{"formula": "the gas-phase reaction MoF6 + cyclo[CH2SiH2CH2SiH2] → Mo(CH2SiH2CH2SiH2F)F5", "case": "second reactant: a molecular model of a carbosilane ring of two Si; surface modeled: a low-k organosilicate", "xc": "PBE0-D3(BJ)//ωB97X-D3(BJ)", "remark": "not checked against measurements", "reaction enthalpy at 298 K [kJ/mol]": -103.9}
{"formula": "gas-phase reaction Al(CH3CH(CH3)O)(CH3)2 → Al(CH3)2 + CH3CH(CH3)O", "xc": "CCSD(T)//PBE0-D3(BJ)", "remark": "not checked against measurements", "reaction enthalpy at 298 K [kJ/mol]": 501.3}
{"formula": "the gas-phase reaction CoHBr → Co + HBr", "xc": "ωB97M-V//PBE0-D3(BJ)", "remark": "not checked against measurements", "reaction enthalpy at 298 K [kJ/mol]": 193.1, "Gibbs energy of reaction at 298 K and 1 bar [kJ/mol]": 161, "Gibbs energy of reaction at 500 K and 1 bar [kJ/mol]": 140, "Gibbs energy of reaction at 700 K and 1 bar [kJ/mol]": 120}
{"formula": "the gas-phase ligand exchange HfI4 + Al(CH3)2Cl → HfClI3 + Al(CH3)2I", "xc": "PBE0-D3(BJ)//ωB97X-D3(BJ)", "remark": "not checked against measurements", "reaction enthalpy at 298 K [kJ/mol]": -2.9}
{"formula": "gas-phase reaction Al(Me-amd)(C2H5)2 → Al(Me-amd) + CH3CH2CH2CH3", "case": "Me-amd: N,N'-dimethylacetamidinate", "xc": "optB88-vdW//PBE0-D3(BJ)", "remark": "not checked against measurements", "reaction enthalpy at 298 K [kJ/mol]": 141.8}
{"formula": "gas-phase reaction AlH3(NMe3) + H2O → AlH2(OH)(NMe3) + H2", "xc": "PBE0-D3(BJ)", "remark": "not checked against measurements", "reaction enthalpy at 298 K [kJ/mol]": -112.2, "reaction entropy at 298 K and 1 bar [J/(mol K)]": -13}
{"formula": "gas-phase proton-transfer reaction MoOCl3 + HI → MoOCl2I + HCl", "xc": "r2SCAN-D4//ωB97X-D3(BJ)", "remark": "the same calculation in ωB97M-V missed its lab check on transition metals' reaction enthalpies", "reaction enthalpy at 298 K [kJ/mol]": -8.6}
{"formula": "gas-phase abstraction Ir(MeCp)(chd) + NH2 → Ir(cyclo[C(CH2)CHCHCHCH])(chd) + NH3", "case": "chd: 1,3-cyclohexadiene", "xc": "r2SCAN-D4//ωB97X-D3(BJ)", "remark": "the same calculation in ωB97M-V missed its lab check on transition metals' reaction enthalpies", "reaction enthalpy at 298 K [kJ/mol]": -68.0}
{"formula": "gas-phase ligand exchange Ni(CH2CHCH2)Cp + SiH3N(CH3)2 → Ni(N(CH3)2)Cp + SiH3CH2CHCH2", "xc": "ωB97M-V//ωB97X-D3(BJ)", "remark": "not checked against measurements", "reaction enthalpy at 298 K [kJ/mol]": 87.4, "Gibbs energy of reaction at 100 °C and 1 bar [kJ/mol]": 73.6, "Gibbs energy of reaction at 200 °C and 1 bar [kJ/mol]": 70.4, "Gibbs energy of reaction at 300 °C and 1 bar [kJ/mol]": 67.3, "Gibbs energy of reaction at 400 °C and 1 bar [kJ/mol]": 64.2}
{"formula": "the gas-phase reaction RuCp2 + Si(NH2)4 → Ru(NH2)Cp + Si(NH2)3(cyclo[CHCHCHCHCH])", "case": "second reactant: a molecular model of an amino group; surface modeled: silicon nitride", "xc": "ωB97M-V//ωB97X-D3(BJ)", "remark": "not checked against measurements", "reaction enthalpy at 298 K [kJ/mol]": 347.6, "Gibbs energy of reaction at 100 °C and 1 bar [kJ/mol]": 320.0, "Gibbs energy of reaction at 200 °C and 1 bar [kJ/mol]": 313.2, "Gibbs energy of reaction at 300 °C and 1 bar [kJ/mol]": 306.4, "Gibbs energy of reaction at 400 °C and 1 bar [kJ/mol]": 299.8}
{"formula": "gas-phase reaction MoHCp(CO)3 → MoCp(CO)3 + H", "xc": "ωB97M(2)//PBE0-D3(BJ)", "remark": "not checked against measurements", "reaction enthalpy at 298 K [kJ/mol]": 286.6}
{"formula": "gas-phase reaction Al(CH3CH(CH3)O)(CH3)2 + SiH3NHSiH3 → Al(CH3CH(CH3)O)(N(SiH3)2)(CH3) + CH4", "case": "second reactant: a molecular model of an imide bridge; surface modeled: silicon nitride", "xc": "PW6B95-D3(BJ)//ωB97X-D3(BJ)", "remark": "not checked against measurements", "reaction enthalpy at 298 K [kJ/mol]": -114.0}
{"formula": "gas-phase reaction Sb(SiMe3)3 + HF → Sb(SiMe3)2F + SiHMe3", "xc": "PBE0-D3(BJ)", "remark": "not checked against measurements", "reaction enthalpy at 298 K [kJ/mol]": 38.9, "reaction entropy at 298 K and 1 bar [J/(mol K)]": 55}
{"formula": "gas-phase reaction Si(NEt2)(OMe)3 → Si(NHEt)(OMe)3 + C2H4", "xc": "PBE0-D3(BJ)", "remark": "not checked against measurements", "reaction enthalpy at 298 K [kJ/mol]": 86.5, "reaction entropy at 298 K and 1 bar [J/(mol K)]": 172}
{"formula": "gas-phase reaction between TaF5 and atomic H yielding TaF4 and HF by abstraction", "xc": "CCSD(T)//ωB97X-D3(BJ)", "remark": "the same calculation in ωB97M-V missed its lab check on transition metals' reaction enthalpies; strong spin-orbit coupling is left out", "reaction enthalpy at 298 K [kJ/mol]": 14.3}
{"formula": "gas-phase reaction Ta(OtBu)5 + NH3 → Ta(NH2)(OtBu)4 + tBuOH", "xc": "r2SCAN-D4//PBE0-D3(BJ)", "remark": "not checked against measurements", "reaction enthalpy at 298 K [kJ/mol]": 40.8}
{"formula": "gas-phase reaction GaMe2(vinyl) → GaHMe2 + C2H2", "xc": "PBE0-D3(BJ)", "remark": "not checked against measurements", "reaction enthalpy at 298 K [kJ/mol]": 190.5, "reaction entropy at 298 K and 1 bar [J/(mol K)]": 133}
{"formula": "gas-phase abstraction Mo((CH3)3CN)2(N(CH3)2)2 + H → Mo(CH3C(CH2)(CH3)N)((CH3)3CN)(N(CH3)2)2 + H2", "xc": "ωB97M-V//ωB97X-D3(BJ)", "remark": "this method missed its lab check on transition metals' reaction enthalpies; a species has a lower, rearranged form", "reaction enthalpy at 298 K [kJ/mol]": -1.0, "Gibbs energy of reaction at 100 °C and 1 bar [kJ/mol]": -12.3, "Gibbs energy of reaction at 200 °C and 1 bar [kJ/mol]": -15.7, "Gibbs energy of reaction at 300 °C and 1 bar [kJ/mol]": -19.2, "Gibbs energy of reaction at 400 °C and 1 bar [kJ/mol]": -22.8}
{"formula": "gas-phase oxidative addition Ru(PhEt) + SiH4 → RuH(PhEt)(SiH3)", "case": "PhEt: ethylbenzene", "xc": "r2SCAN-D4//ωB97X-D3(BJ) (ωB97X-V for some structures)", "remark": "the same calculation in ωB97M-V missed its lab check on transition metals' reaction enthalpies", "reaction enthalpy at 298 K [kJ/mol]": -200.0}
{"formula": "gas-phase reaction MoO2F → MoO2 + F", "xc": "r2SCAN-D4//PBE0-D3(BJ)", "reaction enthalpy at 298 K [kJ/mol]": 576.8}
{"formula": "vapor-phase SiH2 insertion into a bond of WO2Cl2 producing WO2(SiH2Cl)Cl", "xc": "PBE0-D3(BJ)//ωB97X-D3(BJ)", "remark": "the same calculation in ωB97M-V missed its lab check on transition metals' reaction enthalpies", "reaction enthalpy at 298 K [kJ/mol]": -212.3}
{"formula": "gas-phase reaction AsH2(iPr) → AsH3 + propene", "xc": "PBE0-D3(BJ)", "remark": "not checked against measurements", "reaction enthalpy at 298 K [kJ/mol]": 98.8, "reaction entropy at 298 K and 1 bar [J/(mol K)]": 151}
{"formula": "gas-phase reaction SiH2(NHtBu)2 + NH3 → SiH2(NH2)(NHtBu) + tBuNH2", "xc": "ωB97M(2)//PBE0-D3(BJ)", "remark": "not checked against measurements", "reaction enthalpy at 298 K [kJ/mol]": 2.6}
{"formula": "exchange reaction NbF5(g) + AlCl3(g) → NbClF4(g) + AlCl2F(g)", "xc": "r2SCAN-D4//ωB97X-D3(BJ)", "remark": "not checked against measurements", "reaction enthalpy at 298 K [kJ/mol]": 4.2}
{"formula": "gas-phase reaction MoO2Br2 + SiH4 → MoO2HBr + SiH3Br", "xc": "CCSD(T)//PBE0-D3(BJ)", "remark": "not checked against measurements", "reaction enthalpy at 298 K [kJ/mol]": 55.1}
{"formula": "gas-phase reaction SiH3I → SiH2I + H", "xc": "rev-vdW-DF2//PBE0-D3(BJ)", "remark": "not checked against measurements", "reaction enthalpy at 298 K [kJ/mol]": 362.8}
{"formula": "gas-phase reaction WF5 + NH3 → WF4(NH2) + HF", "xc": "ωB97M-V//PBE0-D3(BJ)", "remark": "not checked against measurements", "reaction enthalpy at 298 K [kJ/mol]": -20.2, "Gibbs energy of reaction at 298 K and 1 bar [kJ/mol]": -14, "Gibbs energy of reaction at 500 K and 1 bar [kJ/mol]": -11, "Gibbs energy of reaction at 700 K and 1 bar [kJ/mol]": -9}
{"formula": "gas-phase reaction Al(CH3CH(CH3)O)Cl2 → Al(CH3)Cl2 + CH3CHO", "xc": "PBE0-D3(BJ)", "remark": "not checked against measurements", "reaction enthalpy at 298 K [kJ/mol]": 159.0, "reaction entropy at 298 K and 1 bar [J/(mol K)]": 187}
{"formula": "gas-phase reaction Cu(hfac)(vtms) → Cu(hfac) + vtms", "case": "hfac: hexafluoroacetylacetonate, vtms: vinyltrimethylsilane, SiC5H12", "xc": "CCSD(T)//PBE0-D3(BJ)", "remark": "not checked against measurements", "reaction enthalpy at 298 K [kJ/mol]": 189.1}
{"formula": "the gas-phase reaction Bi(NHMe)3 → BiH(NHMe)2 + HN=CH2", "xc": "r2SCAN-D4//PBE0-D3(BJ)", "remark": "not checked against measurements", "reaction enthalpy at 298 K [kJ/mol]": 113.5}
{"formula": "gas-phase reaction CH3CH2SH + Si(NH2)(OSiH3)3 → NH3 + Si(OSiH3)3(SCH2CH3)", "case": "second reactant: a molecular model of an amino group on oxide; surface modeled: silicon oxynitride", "xc": "PW6B95-D3(BJ)//ωB97X-D3(BJ)", "remark": "not checked against measurements", "reaction enthalpy at 298 K [kJ/mol]": 5.3}
{"formula": "gas-phase reaction between TaCl5 and atomic H yielding TaCl4 and HCl by abstraction", "xc": "CCSD(T)//ωB97X-D3(BJ)", "remark": "the same calculation in ωB97M-V missed its lab check on transition metals' reaction enthalpies; strong spin-orbit coupling is left out", "reaction enthalpy at 298 K [kJ/mol]": -78.6}